Computed values

We ran r2SCAN-D4//ωB97X-D3(BJ) on the gas-phase reaction MoF₆ + HBr → MoBrF₅ + HF (remark: the same calculation in ωB97M-V missed its lab check on transition metals' reaction enthalpies) and found that its reaction enthalpy at 298 K is 30.8 kJ/mol.
When the gas-phase reaction Zr(N(CH3)2)4 + Si(NH2)4 → Zr(N(CH3)2)3(NH2) + Si(NH2)3(N(CH3)2) (second reactant: a molecular model of an amino group; surface modeled: silicon nitride) is calculated with ωB97M-V//ωB97X-D3(BJ) (remark: not checked against measurements), the reaction enthalpy at 298 K is 6.9 kJ/mol, the Gibbs energy of reaction at 100 °C and 1 bar is -3.6 kJ/mol, the Gibbs energy of reaction at 200 °C and 1 bar is -6.8 kJ/mol, the Gibbs energy of reaction at 300 °C and 1 bar is -10.2 kJ/mol and the Gibbs energy of reaction at 400 °C and 1 bar is -13.7 kJ/mol.
When the gas-phase ligand exchange Ru(acac)2(CO)2 + SiH2I2 → Ru(acac)I(CO)2 + SiH2IOC(CH3)(CHC(CH3)(O)) (acac: acetylacetonate) is calculated with r2SCAN-D4//ωB97X-D3(BJ) (remark: not checked against measurements), the reaction enthalpy at 298 K is 42.0 kJ/mol.
We ran PW6B95-D3(BJ)//ωB97X-D3(BJ) on Pt(CH₃)₂(cod)(g) + SiH₂I₂(g) → Pt(CH₃)(cod)I(g) + SiH₂ICH₃(g) (cod: 1,5-cyclooctadiene) (remark: not checked against measurements) and found that its reaction enthalpy at 298 K is -85.5 kJ/mol.
We ran r2SCAN-D4//ωB97X-D3(BJ) on the gas-phase protolysis Pt(CH3)2(cod) + HN(CH3)2 → Pt(N(CH3)2)(CH3)(cod) + CH4 (cod: 1,5-cyclooctadiene) (remark: the same calculation in ωB97M-V missed its lab check on transition metals' reaction enthalpies) and found that its reaction enthalpy at 298 K is -11.3 kJ/mol.
When the gas-phase protolysis Al(CH3CH(CH3)O)(CH3)2 + CH3C(O)OH → Al(CH3CH(CH3)O)(CH3C(O)O)(CH3) + CH4 is calculated with CCSD(T)//ωB97X-D3(BJ), the reaction enthalpy at 298 K is -215.5 kJ/mol.
We ran ωB97M-V//ωB97X-D3(BJ) on the exchange reaction ZnH(C₂H₅)(g) + SiH₄(g) → ZnH₂(g) + SiH₃CH₂CH₃(g) (remark: not checked against measurements) and found that its reaction enthalpy at 298 K is -23.2 kJ/mol, its Gibbs energy of reaction at 100 °C and 1 bar is -21.7 kJ/mol, its Gibbs energy of reaction at 200 °C and 1 bar is -21.3 kJ/mol, its Gibbs energy of reaction at 300 °C and 1 bar is -21.0 kJ/mol and its Gibbs energy of reaction at 400 °C and 1 bar is -20.8 kJ/mol.
When the gas-phase ligand exchange Ni(Me-amd)2 + AlH3 → NiH(Me-amd) + AlH2(Me-amd) (Me-amd: N,N'-dimethylacetamidinate) is calculated with r2SCAN-D4//ωB97X-D3(BJ) (remark: not checked against measurements), the reaction enthalpy at 298 K is -46.8 kJ/mol.
We ran r2SCAN-D4//ωB97X-D3(BJ) on Al(N(CH₃)₂)3 + H → Al(CH₃NCH₂)(N(CH₃)₂)2 + H₂ (gas-phase abstraction) and found that its reaction enthalpy at 298 K is -68.2 kJ/mol.
We ran PBE0-D3(BJ)//ωB97X-D3(BJ) on the gas-phase protolysis NbCp(CO)4 + HCOOH → Nb(HCOO)(CO)4 + CpH (remark: the same calculation in ωB97M-V missed its lab check on transition metals' reaction enthalpies) and found that its reaction enthalpy at 298 K is 96.9 kJ/mol.
When the gas-phase ligand exchange Ir(hfac)(CO)2 + Zn(C2H5)2 → Ir(C2H5)(CO)2 + Zn(C2H5)(hfac) (hfac: hexafluoroacetylacetonate) is calculated with ωB97M-V//ωB97X-D3(BJ) (remark: not checked against measurements), the reaction enthalpy at 298 K is 10.6 kJ/mol, the Gibbs energy of reaction at 100 °C and 1 bar is 8.6 kJ/mol, the Gibbs energy of reaction at 200 °C and 1 bar is 8.0 kJ/mol, the Gibbs energy of reaction at 300 °C and 1 bar is 7.3 kJ/mol and the Gibbs energy of reaction at 400 °C and 1 bar is 6.5 kJ/mol.
When the exchange reaction ZrH₃Cl(g) + BH₃(g) → ZrH₄(g) + BH₂Cl(g) is calculated with PW6B95-D3(BJ)//ωB97X-D3(BJ) (remark: not checked against measurements), the reaction enthalpy at 298 K is 123.8 kJ/mol.